Calculated properties

With LDA, we obtain for Ba3SrSi2O8 (Amm2) (remark: doubtful: it includes the strain energy of another functional's geometry) a formation energy of -3.3 eV/atom.
With SG4, we obtain for CaIrPb2 (Cmcm) ((001) plane strained biaxially by -1%) a density of states within about 0.2 eV of the Fermi level of 0.521 states/eV per atom.
With PET-OMat-S (machine-learned potential), we obtain for Hf3PdCoAgAl3 (P-6) a lowest optical phonon at the zone centre (negative if imaginary) of 83.11 cm⁻¹.
Calculations on Na2CeN2 (P-3m1) with r2SCAN yield a hole mass (harmonic mean over directions) of 1.405 m_e.
Calculations on Cd2Hg2SSe3 (P3m1) with PET-OMAD-S (machine-learned potential) yield a formation energy of -0.4 eV/atom.
With r2SCAN, we obtain for In2YAl2N5 (I-4m2) a mean electron effective mass of 0.20 m_e.
Calculations on CdZnSe2 (P4/mmm) with PBEsol yield an elastic Debye temperature of 265.9 K.
Calculations on CrCo2Ge (P4/mmm) (at 4 GPa) with PBEsol yield a change in volume of -1.689 %.
Calculations on Re2S2SeTe (Pm) with rVV10 yield a volume of 21 Å³/atom.
Calculations on CePt4In (F-43m) (-1% biaxial strain in the (001) plane) with OFR2 (remark: doubtful: the average over energy may be far from the value at the Fermi level itself, and can even change the other way) yield a density of states within about 0.2 eV of the Fermi level of 0.816 states/eV per atom.
Calculations on MgSc2Rh (P4/mmm) with HSE06 yield an elastic constant C44 of 60.24 GPa, a Poisson's ratio (Hill average) of 0.306, a longitudinal speed of sound in a polycrystal of 5.117 km/s, a transverse speed of sound in a polycrystal of 2.703 km/s and an elastic Debye temperature of 332.5 K.
Calculations on VSe2 (P-3m1) (spins alternating (10-10) planes) with HSE06+D3(BJ) yield a theoretical band gap of 0.0 eV.
With PBEsol, we obtain for FePt3 (R-3m) (constrained to the MoPt3 lattice) an elastic constant C12 of 141.9 GPa, an elastic constant C13 of 126.8 GPa, an elastic constant C33 of 296.4 GPa, an elastic constant C44 of 43.35 GPa, a largest spin moment on one atom of 3.033 μB and a Poisson's ratio (Hill average) of 0.340. In experiments on unstrained FePt3 (phase not stated), the ordered moment is 3.3 μB (for Fe).
With PBEsol, we obtain for YAuGa (C2/m) an elastic Debye temperature of 280.1 K.
Calculations on VW3NiSi7 (Pmm2) with PBEsol yield a volume of 15 Å³/atom.
Calculations on Y2FeC2 (C2/m) ((100)-layered antiferromagnetic order) with LDA yield a theoretical band gap of 0.0 eV.
Calculations on Sn4N2TeSe (P-6m2) with MS1 yield a volume of 20 Å³/atom.
With SevenNet-0 (machine-learned potential), we obtain for Na2ThSb2 (P-3m1) ([1-100], [11-20] shear strain component = +0.75%) an energy relative to the unstrained cell of 0.072 meV/atom and a shear stress of 0.096 GPa.
With WC, we obtain for SrCa3Ir2Ag2N2 (Pmma) a density of states within about 0.4 eV of the Fermi level of 0.383 states/eV per atom.
Calculations on FrAg2CuSe2 (C2/m) with LDA yield a theoretical band gap of 1.6 eV.
Calculations on IrCo2AgAl4 (R-3m) with PBEsol yield a density of states within about 0.2 eV of the Fermi level of 0.646 states/eV per atom.
Calculations on Ga3Al2P4As (R3m) (+0.5% biaxial strain in the (0001) plane) with HSE06 yield a lattice constant a of 3.913 Å, a lattice constant c of 47.60 Å, a density of 3.646 g/cm³, a mean distance to the nearest neighbour of 2.376 Å, a shortest distance from Ga to its first shell of neighbours of 2.369 Å and a longest distance from Ga to its first shell of neighbours of 2.454 Å.
Calculations on Pb3SiO5 (I4/mcm) (constrained to the Ba3SiO5 lattice) with RS-DDH yield a theoretical band gap of 2.8 eV.
Calculations on CIN (P4/nmm) (constrained to the CBrN lattice) with DSH yield a theoretical smallest direct gap of 7.061 eV.